Calculations on amorphous Fe63Pt15Si12B10 with r²SCAN (remark: a learned potential made the glass) yield a harmonic specific heat at 500 K of 0.346 J/(g K) and a harmonic specific heat at 600 K of 0.351 J/(g K).

With r2SCAN+rVV10, we obtain for amorphous Si15Ge6Se54Te25 (remark: a learned potential made the glass) a harmonic specific heat at 100 K of 0.201 J/(g K), a harmonic specific heat at 150 K of 0.238 J/(g K), a harmonic specific heat at 200 K of 0.258 J/(g K), a harmonic specific heat at 250 K of 0.271 J/(g K), a harmonic specific heat at room temperature of 0.279 J/(g K) and a harmonic specific heat at 400 K of 0.287 J/(g K).

With r2SCAN+rVV10, we obtain for amorphous Sb48Ge16Te36 (remark: a learned potential made the glass) a harmonic specific heat at 100 K of 0.174 J/(g K), a harmonic specific heat at 150 K of 0.194 J/(g K), a harmonic specific heat at 200 K of 0.203 J/(g K), a harmonic specific heat at 250 K of 0.207 J/(g K), a harmonic specific heat at room temperature of 0.209 J/(g K) and a harmonic specific heat at 400 K of 0.212 J/(g K).

Calculations on a-In–Si–O (35.3 at.% In, 3.9 at.% Si and 60.8 at.% O) with r2SCAN+rVV10 (remark: a learned potential made the glass) yield a harmonic specific heat at 100 K of 0.171 J/(g K), a harmonic specific heat at 150 K of 0.246 J/(g K), a harmonic specific heat at 200 K of 0.303 J/(g K), a harmonic specific heat at 250 K of 0.345 J/(g K), a harmonic specific heat at room temperature of 0.375 J/(g K) and a harmonic specific heat at 400 K of 0.414 J/(g K).